{"formula": "K2NiO2", "sg": "I4/mmm", "xc": "r2SCAN", "G-modulus [GPa]": 16, "E [GPa]": 42}
{"formula": "NbSe2Br2", "sg": "C2/m", "xc": "r2SCAN+D4", "G-modulus [GPa]": 14, "E [GPa]": 35}
{"formula": "La2IrO6", "sg": "P212121", "xc": "r2SCAN", "G-modulus [GPa]": 44, "E [GPa]": 118}
{"formula": "Ti2MnFe", "sg": "Fm-3m", "xc": "r2SCAN", "G-modulus [GPa]": 45, "E [GPa]": 106}
{"formula": "KAl4O2N3", "sg": "P-4m2", "xc": "r2SCAN+rVV10", "G-modulus [GPa]": 70, "E [GPa]": 180}
{"formula": "BaTi2AlO", "sg": "P4/nmm", "xc": "r2SCAN", "G-modulus [GPa]": 33, "E [GPa]": 85}
{"formula": "Ba7Ta6O21", "sg": "R-3m", "xc": "r2SCAN+rVV10", "G-modulus [GPa]": 79, "E [GPa]": 202}
{"formula": "K3SnCl5", "sg": "P21/c", "xc": "r2SCAN", "G-modulus [GPa]": 6, "E [GPa]": 17}